First-principles data

1. lone tin atom on a free-standing one-layer 1T-ZrS2 membrane with two S vacancies, one in each face and as near each other as possible: r2SCAN+rVV10 (remark: this method missed its lab check; the empty opening is metastable) binding energy (at its deepest site, against the free atom, positive if bound) 2.89 eV, energy relative to bulk Sn (at its deepest site) 0.50 eV, energy relative to an adatom on the pristine sheet (at its deepest site) -0.45 eV
2. cubic Al (aluminum) in Fm-3m, Mg_Al + O_i defect complex, supercell of 108 sites, pair distance 4.39 Å, 1 shared host neighbour, O with 4 neighbouring Al: RPBE on rescaled r2SCAN geometries (remark: not checked against measurements; takes r2SCAN's k-mesh correction, which is too large for this functional; may not be converged with the k-mesh) binding energy (positive if they attract) 0.038 eV
3. cubic Ta (tantalum) in Im-3m, H_i-N_i defect pair, 4.08 Å pair in a 108-site cell, first shells of 4 Ta for H and 6 Ta for N, 1 host atom common to both: RPBE on rescaled r2SCAN geometries (remark: not checked against measurements) binding energy (positive if they attract) 0.054 eV
4. lone hafnium atom on a free-standing one-layer 1T-PtS2 membrane with two S vacancies, one in each face and as near each other as possible: rev-vdW-DF2 on r2SCAN+rVV10 geometries (remark: the same calculation in r2SCAN+rVV10 missed its lab check; the empty opening is metastable; a lower state that displaces an atom of the sheet isn't counted; a site away from the opening is lower) binding energy (at its deepest site, against the free atom, positive if bound) 8.00 eV, energy relative to an adatom on the pristine sheet (at its deepest site) -2.48 eV
5. one platinum atom on an unsupported, defect-free monolayer of 1H-MoTe2: RPBE on r2SCAN+rVV10 geometries (remark: the same calculation in r2SCAN+rVV10 missed its lab check) binding energy (at its deepest site, against the free atom, positive if bound) 2.61 eV, energy relative to the free atom (at the transition state for passing through) -1.73 eV
6. Ir adatom on a free-standing InSe monolayer containing a single top-layer Se vacancy: RPBE on r2SCAN+rVV10 geometries (remark: the same calculation in r2SCAN+rVV10 missed its lab check) binding energy (at its deepest site, against the free atom, positive if bound) 6.22 eV, energy relative to the free atom (at the transition state for passing through) -2.96 eV
7. one Sn atom on free-standing graphene with a six-atom hole (one ring) whose 6 rim atoms each carry one H: HSE06+rVV10 on r2SCAN+rVV10 geometries (remark: the same calculation in r2SCAN+rVV10 missed its lab check) binding energy (at its deepest site, against the free atom, positive if bound) 1.32 eV, energy relative to the free atom (at the transition state for passing through) 0.51 eV, energy relative to an adatom on the pristine sheet (at its deepest site) -0.86 eV, energy relative to an adatom on the pristine sheet (at the transition state for passing through) 0.96 eV
8. one Na atom on a free-standing 1H-WS2 monolayer with an S tetravacancy, two adjacent sites vacant in both the top and bottom faces: RPBE on r2SCAN+rVV10 geometries (remark: the same calculation in r2SCAN+rVV10 missed its lab check) binding energy (at its deepest site, against the free atom, positive if bound) 2.00 eV, energy relative to the free atom (at the transition state for passing through) 3.12 eV, energy relative to an adatom on the pristine sheet (at its deepest site) -1.59 eV, energy relative to an adatom on the pristine sheet (at the transition state for passing through) 3.53 eV